Crystal	Space group	Theory	Magnetic moment [μB/atom]
RbCu2I3	Pnma	r²SCAN+rVV10	0.00